DFT results

Task: estimate the DFT (PBEsol) result for SrPdCuGe2 (I-4m2, #119) (pressure: 16 GPa).
Answer: DOS near E_F (about ±0.2 eV) 0.448 states/eV per atom